Relaxed structures from a DFT study of HCHO adsorbed on Mo(110) precovered with 10.7 O per nm²

They can include metastable forms and reference structures, such as a clean host or a free molecule. Learned potentials proposed many of the starting structures, and made any amorphous part.

A slab (CH2Mo64O13), relaxed in rev-vdW-DF2 with the first 32 atoms held:
80
Lattice="10.9074 0 0 -3.6358 10.2836 0 0 0 22.5" pbc="T T F"
Mo 0 0 6
Mo 2.727 0 6
Mo 5.454 0 6
Mo 8.181 0 6
Mo -0.909 2.571 6
Mo 1.818 2.571 6
Mo 4.545 2.571 6
Mo 7.272 2.571 6
Mo -1.818 5.142 6
Mo 0.909 5.142 6
Mo 3.636 5.142 6
Mo 6.363 5.142 6
Mo -2.727 7.713 6
Mo 0 7.713 6
Mo 2.727 7.713 6
Mo 5.454 7.713 6
Mo 0.909 1.285 8.226
Mo 3.636 1.285 8.226
Mo 6.363 1.285 8.226
Mo 9.089 1.285 8.226
Mo 0 3.856 8.226
Mo 2.727 3.856 8.226
Mo 5.454 3.856 8.226
Mo 8.181 3.856 8.226
Mo -0.909 6.427 8.226
Mo 1.818 6.427 8.226
Mo 4.545 6.427 8.226
Mo 7.272 6.427 8.226
Mo -1.818 8.998 8.226
Mo 0.909 8.998 8.226
Mo 3.636 8.998 8.226
Mo 6.363 8.998 8.226
Mo 2.717 0.042 10.447
Mo 2.736 7.715 10.442
Mo -0.879 2.522 10.454
Mo 7.292 2.486 10.465
Mo 1.807 2.614 10.457
Mo 4.553 2.554 10.467
Mo -1.779 5.096 10.502
Mo 3.64 5.132 10.464
Mo 6.381 5.064 10.466
Mo 0.892 5.175 10.464
Mo 5.484 7.646 10.465
Mo -2.688 7.681 10.47
Mo -0.013 7.734 10.483
Mo 4.581 10.21 10.473
Mo -3.598 10.261 10.465
Mo 1.812 10.266 10.479
Mo 2.792 3.992 12.63
Mo 9.244 0.889 12.686
Mo 6.48 1.158 12.72
Mo 3.608 1.376 12.739
Mo 0.908 1.645 12.708
Mo 8.342 3.424 12.694
Mo 5.584 3.73 12.735
Mo 7.376 6.024 12.665
Mo 4.653 6.316 12.724
Mo 1.908 6.569 12.66
Mo 6.496 8.605 12.68
Mo 3.747 8.873 12.732
Mo 0.925 9.136 12.678
Mo -1.851 9.318 12.672
Mo -0.005 4.204 12.788
Mo -1.006 6.794 12.848
O -0.805 2.568 13.693
O 8.921 5.105 13.727
O -2.652 7.689 13.684
O -3.53 10.256 13.664
O 0.435 5.84 13.848
O 7.807 0.212 13.929
O 4.971 0.427 13.891
O 6.88 2.775 13.931
O 5.958 5.332 13.93
O 3.136 5.542 13.881
O 5.073 7.926 13.932
O 2.204 8.183 13.892
O 3.904 2.982 14.118
C 2.978 2.082 14.728
H 2.087 2.611 15.095
H 3.458 1.455 15.491

A slab (CH2Mo64O13), relaxed in rev-vdW-DF2 with the first 32 atoms held:
80
Lattice="10.9074 0 0 -3.6358 10.2836 0 0 0 22.5" pbc="T T F"
Mo 0 0 6
Mo 2.727 0 6
Mo 5.454 0 6
Mo 8.181 0 6
Mo -0.909 2.571 6
Mo 1.818 2.571 6
Mo 4.545 2.571 6
Mo 7.272 2.571 6
Mo -1.818 5.142 6
Mo 0.909 5.142 6
Mo 3.636 5.142 6
Mo 6.363 5.142 6
Mo -2.727 7.713 6
Mo 0 7.713 6
Mo 2.727 7.713 6
Mo 5.454 7.713 6
Mo 0.909 1.285 8.226
Mo 3.636 1.285 8.226
Mo 6.363 1.285 8.226
Mo 9.089 1.285 8.226
Mo 0 3.856 8.226
Mo 2.727 3.856 8.226
Mo 5.454 3.856 8.226
Mo 8.181 3.856 8.226
Mo -0.909 6.427 8.226
Mo 1.818 6.427 8.226
Mo 4.545 6.427 8.226
Mo 7.272 6.427 8.226
Mo -1.818 8.998 8.226
Mo 0.909 8.998 8.226
Mo 3.636 8.998 8.226
Mo 6.363 8.998 8.226
Mo 1.833 2.543 10.443
Mo 9.989 2.535 10.442
Mo 0.952 5.104 10.447
Mo 3.633 5.14 10.433
Mo 5.485 7.724 10.445
Mo -3.626 10.276 10.447
Mo 5.462 -0.001 10.495
Mo 8.174 0.007 10.477
Mo 4.539 2.589 10.511
Mo 7.277 2.557 10.468
Mo -1.772 5.108 10.492
Mo 6.373 5.131 10.488
Mo -2.676 7.693 10.482
Mo 0.071 7.666 10.491
Mo 2.769 7.708 10.475
Mo -0.877 10.258 10.457
Mo -0.008 3.59 12.629
Mo 5.42 3.919 12.635
Mo -1.699 8.839 12.641
Mo 0.958 1.133 12.673
Mo 9.12 1.213 12.721
Mo 3.592 1.261 12.726
Mo 6.355 1.288 12.747
Mo 2.566 3.755 12.71
Mo 8.173 3.847 12.745
Mo -0.626 6.24 12.745
Mo 7.456 6.432 12.66
Mo 2.102 6.453 12.675
Mo 4.824 6.557 12.705
Mo 3.75 9.013 12.73
Mo 6.482 8.99 12.704
Mo 0.991 8.967 12.765
O 3.971 4.995 13.661
O 0.926 5.103 13.727
O 4.925 0.334 13.909
O 10.496 0.312 13.916
O 7.69 0.371 13.93
O 9.519 2.871 13.908
O 6.662 3.012 13.867
O 8.707 5.479 13.873
O -0.403 7.958 13.88
O 2.354 8.024 13.919
O 7.811 8.031 13.868
O 5.098 8.075 13.94
O 3.19 2.513 14.382
C 2.368 1.421 14.619
H 1.319 1.716 14.855
H 2.773 0.719 15.36

A slab (CH2Mo64O13), relaxed in rev-vdW-DF2 with the first 32 atoms held:
80
Lattice="10.9074 0 0 -3.6358 10.2836 0 0 0 22.5" pbc="T T F"
Mo 0 0 6
Mo 2.727 0 6
Mo 5.454 0 6
Mo 8.181 0 6
Mo -0.909 2.571 6
Mo 1.818 2.571 6
Mo 4.545 2.571 6
Mo 7.272 2.571 6
Mo -1.818 5.142 6
Mo 0.909 5.142 6
Mo 3.636 5.142 6
Mo 6.363 5.142 6
Mo -2.727 7.713 6
Mo 0 7.713 6
Mo 2.727 7.713 6
Mo 5.454 7.713 6
Mo 0.909 1.285 8.226
Mo 3.636 1.285 8.226
Mo 6.363 1.285 8.226
Mo 9.089 1.285 8.226
Mo 0 3.856 8.226
Mo 2.727 3.856 8.226
Mo 5.454 3.856 8.226
Mo 8.181 3.856 8.226
Mo -0.909 6.427 8.226
Mo 1.818 6.427 8.226
Mo 4.545 6.427 8.226
Mo 7.272 6.427 8.226
Mo -1.818 8.998 8.226
Mo 0.909 8.998 8.226
Mo 3.636 8.998 8.226
Mo 6.363 8.998 8.226
Mo -0.864 2.567 10.444
Mo -1.734 5.136 10.429
Mo 6.436 5.147 10.407
Mo 0.019 7.702 10.447
Mo 2.681 0.003 10.501
Mo 5.427 0.006 10.534
Mo 10.842 0.003 10.454
Mo 4.568 2.541 10.489
Mo 7.318 2.549 10.478
Mo 1.83 2.564 10.462
Mo 0.974 5.137 10.476
Mo 3.698 5.147 10.454
Mo -2.714 7.735 10.457
Mo 2.734 7.699 10.476
Mo 5.448 7.714 10.461
Mo 4.513 10.279 10.496
Mo 7.367 6.362 12.548
Mo 3.084 3.901 12.648
Mo 5.797 3.859 12.564
Mo -1.9 8.97 12.601
Mo 0.55 1.192 12.681
Mo 0.319 3.86 12.671
Mo 8.537 3.872 12.651
Mo -0.784 6.421 12.724
Mo 1.953 6.369 12.742
Mo 0.82 8.883 12.712
Mo 3.591 8.86 12.7
Mo 8.599 1.2 12.796
Mo 3.206 1.274 12.825
Mo 4.713 6.351 12.753
Mo 6.308 8.881 12.787
Mo 5.891 1.247 12.943
O 1.807 2.519 13.691
O 9.909 2.509 13.658
O 4.528 2.717 13.713
O 7.153 2.741 13.689
O 4.479 0.208 13.938
O 7.311 0.198 13.921
O 3.353 5.448 13.939
O 0.544 5.475 13.922
O 2.164 8.011 13.923
O 4.96 7.979 13.945
O -0.673 8.074 13.912
O -3.263 9.819 13.908
O 8.61 5.552 14.061
C 7.561 6.238 14.731
H 6.939 5.555 15.319
H 7.929 7.119 15.268

A slab (CH2Mo64O13), relaxed in rev-vdW-DF2 with the first 32 atoms held:
80
Lattice="10.9074 0 0 -3.6358 10.2836 0 0 0 22.5" pbc="T T F"
Mo 0 0 6
Mo 2.727 0 6
Mo 5.454 0 6
Mo 8.181 0 6
Mo -0.909 2.571 6
Mo 1.818 2.571 6
Mo 4.545 2.571 6
Mo 7.272 2.571 6
Mo -1.818 5.142 6
Mo 0.909 5.142 6
Mo 3.636 5.142 6
Mo 6.363 5.142 6
Mo -2.727 7.713 6
Mo 0 7.713 6
Mo 2.727 7.713 6
Mo 5.454 7.713 6
Mo 0.909 1.285 8.226
Mo 3.636 1.285 8.226
Mo 6.363 1.285 8.226
Mo 9.089 1.285 8.226
Mo 0 3.856 8.226
Mo 2.727 3.856 8.226
Mo 5.454 3.856 8.226
Mo 8.181 3.856 8.226
Mo -0.909 6.427 8.226
Mo 1.818 6.427 8.226
Mo 4.545 6.427 8.226
Mo 7.272 6.427 8.226
Mo -1.818 8.998 8.226
Mo 0.909 8.998 8.226
Mo 3.636 8.998 8.226
Mo 6.363 8.998 8.226
Mo -1.804 5.133 10.45
Mo 0.948 5.115 10.447
Mo 2.717 0.007 10.452
Mo -0.864 2.523 10.493
Mo 7.306 2.548 10.491
Mo 1.853 2.569 10.471
Mo 4.557 2.579 10.455
Mo 3.639 5.148 10.473
Mo 6.364 5.143 10.46
Mo -0.006 7.724 10.474
Mo 2.745 7.693 10.456
Mo 5.451 7.697 10.468
Mo 8.168 7.712 10.475
Mo -3.598 10.254 10.475
Mo 1.815 10.271 10.469
Mo 4.574 10.256 10.477
Mo -0.871 6.377 12.533
Mo 6.473 1.277 12.647
Mo 8.242 3.763 12.643
Mo 0.884 9.023 12.58
Mo 1.064 1.307 12.656
Mo 3.832 1.328 12.739
Mo 5.528 3.828 12.706
Mo 0.046 3.857 12.741
Mo 2.817 3.855 12.717
Mo 1.811 6.449 12.734
Mo 4.587 6.373 12.72
Mo 6.345 8.88 12.669
Mo 3.624 8.986 12.729
Mo 9.331 1.155 12.796
Mo 7.333 6.247 12.774
Mo -1.877 8.87 12.825
O -0.498 10.043 13.808
O 7.739 0.351 13.868
O 1.412 2.904 13.881
O 4.149 2.89 13.929
O 6.867 2.876 13.855
O 9.547 2.896 13.884
O 5.942 5.438 13.936
O 0.355 5.514 13.872
O 3.144 5.505 13.9
O -2.175 7.156 13.88
O 4.979 8.028 13.891
O 2.142 8.139 13.872
O 7.548 9.279 14.339
C -0.109 0.345 14.466
H 0.728 0.943 14.904
H 9.958 0.458 15.175

A slab (CH2Mo64O13), relaxed in rev-vdW-DF2 with the first 32 atoms held:
80
Lattice="10.9074 0 0 -3.6358 10.2836 0 0 0 22.5" pbc="T T F"
Mo 0 0 6
Mo 2.727 0 6
Mo 5.454 0 6
Mo 8.181 0 6
Mo -0.909 2.571 6
Mo 1.818 2.571 6
Mo 4.545 2.571 6
Mo 7.272 2.571 6
Mo -1.818 5.142 6
Mo 0.909 5.142 6
Mo 3.636 5.142 6
Mo 6.363 5.142 6
Mo -2.727 7.713 6
Mo 0 7.713 6
Mo 2.727 7.713 6
Mo 5.454 7.713 6
Mo 0.909 1.285 8.226
Mo 3.636 1.285 8.226
Mo 6.363 1.285 8.226
Mo 9.089 1.285 8.226
Mo 0 3.856 8.226
Mo 2.727 3.856 8.226
Mo 5.454 3.856 8.226
Mo 8.181 3.856 8.226
Mo -0.909 6.427 8.226
Mo 1.818 6.427 8.226
Mo 4.545 6.427 8.226
Mo 7.272 6.427 8.226
Mo -1.818 8.998 8.226
Mo 0.909 8.998 8.226
Mo 3.636 8.998 8.226
Mo 6.363 8.998 8.226
Mo -0.832 2.594 10.427
Mo 1.899 2.569 10.444
Mo 7.305 2.563 10.42
Mo 3.661 5.128 10.45
Mo 9.082 5.14 10.421
Mo -0.068 7.723 10.441
Mo -0.87 10.282 10.447
Mo 4.605 2.568 10.471
Mo 0.916 5.146 10.477
Mo 6.381 5.133 10.483
Mo 2.673 7.711 10.505
Mo 5.435 7.717 10.548
Mo 8.144 7.702 10.502
Mo -3.583 10.258 10.484
Mo 1.822 10.272 10.452
Mo 4.57 10.271 10.494
Mo 6.7 1.347 12.649
Mo 9.443 1.289 12.565
Mo 0.07 3.83 12.581
Mo 1.729 6.412 12.632
Mo 1.256 1.347 12.675
Mo 3.954 1.294 12.66
Mo 5.583 3.814 12.741
Mo 8.305 3.765 12.661
Mo 2.823 3.851 12.72
Mo -1.019 6.308 12.716
Mo 4.477 6.325 12.694
Mo 0.517 8.892 12.684
Mo 7.278 6.305 12.766
Mo -2.319 8.949 12.807
Mo 3.188 8.997 12.824
Mo 5.864 8.984 12.94
O 8.153 0.157 13.708
O 10.788 0.179 13.694
O -0.992 10.222 13.669
O 1.795 10.235 13.674
O 4.168 2.905 13.915
O 6.99 2.901 13.942
O 1.352 2.977 13.878
O 2.986 5.533 13.89
O 5.812 5.455 13.932
O 0.391 7.219 13.905
O 4.457 7.935 13.931
O 7.274 7.954 13.927
O -1.302 4.61 14.178
C 8.862 5.756 14.606
H 7.888 5.457 15.028
H -1.487 6.372 15.329

A slab (CH2Mo64O13), relaxed in rev-vdW-DF2 with the first 32 atoms held:
80
Lattice="10.9074 0 0 -3.6358 10.2836 0 0 0 22.5" pbc="T T F"
Mo 0 0 6
Mo 2.727 0 6
Mo 5.454 0 6
Mo 8.181 0 6
Mo -0.909 2.571 6
Mo 1.818 2.571 6
Mo 4.545 2.571 6
Mo 7.272 2.571 6
Mo -1.818 5.142 6
Mo 0.909 5.142 6
Mo 3.636 5.142 6
Mo 6.363 5.142 6
Mo -2.727 7.713 6
Mo 0 7.713 6
Mo 2.727 7.713 6
Mo 5.454 7.713 6
Mo 0.909 1.285 8.226
Mo 3.636 1.285 8.226
Mo 6.363 1.285 8.226
Mo 9.089 1.285 8.226
Mo 0 3.856 8.226
Mo 2.727 3.856 8.226
Mo 5.454 3.856 8.226
Mo 8.181 3.856 8.226
Mo -0.909 6.427 8.226
Mo 1.818 6.427 8.226
Mo 4.545 6.427 8.226
Mo 7.272 6.427 8.226
Mo -1.818 8.998 8.226
Mo 0.909 8.998 8.226
Mo 3.636 8.998 8.226
Mo 6.363 8.998 8.226
Mo 1.837 2.55 10.435
Mo 3.644 5.15 10.436
Mo 7.276 10.267 10.446
Mo 8.184 0.001 10.487
Mo -0.881 2.557 10.49
Mo 4.549 2.554 10.477
Mo 7.298 2.551 10.459
Mo -1.762 5.104 10.495
Mo 0.948 5.113 10.489
Mo 6.388 5.13 10.453
Mo -2.706 7.695 10.482
Mo 0.043 7.688 10.483
Mo 2.752 7.7 10.492
Mo 5.468 7.706 10.451
Mo -0.88 10.258 10.456
Mo 1.844 10.268 10.474
Mo 0.963 1.116 12.629
Mo 3.645 1.259 12.639
Mo 5.562 3.868 12.55
Mo 9.136 1.216 12.726
Mo 6.366 1.277 12.749
Mo 2.857 3.805 12.69
Mo 8.26 3.838 12.741
Mo -0.753 6.324 12.725
Mo 1.961 6.375 12.74
Mo 4.694 6.39 12.711
Mo 7.392 6.392 12.661
Mo -1.757 8.869 12.663
Mo 6.423 8.939 12.709
Mo 3.724 8.954 12.722
Mo 0.185 3.688 12.775
Mo 0.93 8.974 12.754
O 7.697 0.333 13.9
O 10.495 0.273 13.888
O 4.921 0.357 13.888
O 9.593 2.88 13.901
O 6.739 2.989 13.861
O 0.558 5.389 13.89
O 3.397 5.371 13.89
O 8.663 5.471 13.889
O -0.467 8.02 13.903
O 2.294 8.021 13.892
O 5.056 7.978 13.907
O 7.76 7.993 13.868
O 3.042 2.534 14.315
C 1.628 2.577 14.449
H 1.266 1.576 14.797
H 1.313 3.299 15.223

A slab (Mo64O12), relaxed in rev-vdW-DF2 with the first 32 atoms held:
76
Lattice="10.9074 0 0 -3.6358 10.2836 0 0 0 22.5" pbc="T T F"
Mo 0 0 6
Mo 2.727 0 6
Mo 5.454 0 6
Mo 8.181 0 6
Mo -0.909 2.571 6
Mo 1.818 2.571 6
Mo 4.545 2.571 6
Mo 7.272 2.571 6
Mo -1.818 5.142 6
Mo 0.909 5.142 6
Mo 3.636 5.142 6
Mo 6.363 5.142 6
Mo -2.727 7.713 6
Mo 0 7.713 6
Mo 2.727 7.713 6
Mo 5.454 7.713 6
Mo 0.909 1.285 8.226
Mo 3.636 1.285 8.226
Mo 6.363 1.285 8.226
Mo 9.089 1.285 8.226
Mo 0 3.856 8.226
Mo 2.727 3.856 8.226
Mo 5.454 3.856 8.226
Mo 8.181 3.856 8.226
Mo -0.909 6.427 8.226
Mo 1.818 6.427 8.226
Mo 4.545 6.427 8.226
Mo 7.272 6.427 8.226
Mo -1.818 8.998 8.226
Mo 0.909 8.998 8.226
Mo 3.636 8.998 8.226
Mo 6.363 8.998 8.226
Mo 1.824 2.546 10.407
Mo 3.642 5.129 10.446
Mo 8.187 0.001 10.488
Mo -0.895 2.556 10.477
Mo 4.559 2.555 10.469
Mo 7.295 2.551 10.472
Mo -1.771 5.111 10.495
Mo 0.945 5.11 10.483
Mo 6.382 5.127 10.46
Mo -2.702 7.702 10.484
Mo 0.052 7.683 10.494
Mo 2.755 7.694 10.495
Mo 5.469 7.714 10.459
Mo -3.623 10.28 10.466
Mo -0.877 10.266 10.456
Mo 1.855 10.261 10.47
Mo 0.988 1.165 12.641
Mo 3.621 1.253 12.583
Mo 5.511 3.863 12.575
Mo 9.143 1.225 12.736
Mo 0.139 3.695 12.704
Mo 2.806 3.756 12.654
Mo 8.21 3.842 12.748
Mo -0.737 6.329 12.732
Mo 4.725 6.428 12.7
Mo 7.397 6.406 12.658
Mo -1.754 8.884 12.666
Mo 3.72 8.964 12.736
Mo 6.432 8.956 12.723
Mo 6.364 1.289 12.753
Mo 1.988 6.363 12.757
Mo 0.944 8.956 12.753
O 3.522 5.207 13.826
O 7.693 0.342 13.909
O 10.563 0.317 13.885
O 4.868 0.384 13.866
O 9.6 2.886 13.876
O 6.714 2.992 13.889
O 0.595 5.344 13.867
O 8.662 5.475 13.879
O -0.463 8.015 13.901
O 2.303 8.002 13.905
O 5.059 7.997 13.924
O 7.766 8.001 13.873
